Simulation summary

Calculations on orthorhombic OsF6 with r2SCAN+rVV10 yield an electron mass (along c) of 37 m_e.